Computed values

- (101) face of alpha-cristobalite SiO2 carrying 4.9 hydroxyls per square nanometre as single silanols, O atom (in BrHOSb; bonded to H and Sb; accepting an H bond from O, donating an H bond to O) of the adsorbed product of the step O-SbBr2* + H2O → O-SbBr(OH)* + HBr (earlier: SbBr3 binds at O-H and loses Br as HBr), surface concentration Γ = 0.61 nm⁻²: PBEsol ΔSCF on r2SCAN+rVV10 geometries (remark: its lab check passed, but had no case like this; the product may have lower forms; less sure, as electrons probably drifted into a level that the hole pulls down) O 1s binding energy (referenced to the vacuum level of the adsorbate-free surface, calibrated to one measured line) 537.85 eV, O 1s chemical shift referenced to the substrate's own O 1s line -0.09 eV